{"compound": "interstitial O near the interface of monoclinic HfO2(001) on amorphous SiO2", "system": "5.5 Å into the amorphous SiO2 from interface 1, bonded to 1 O at charge +2, bonded to 2 Si at charge -2", "method": "TASK", "remark": "one site in one model; shallow levels aren't counted; includes a wider rearrangement of the stack; the defect moves or rebonds away from this site; its depth differs with its charge", "thermodynamically stable charge state at E_F = E_VBM of monoclinic HfO2 [e]": 2, "stable charge state at E_F = E_CBM of monoclinic HfO2 [e]": -2}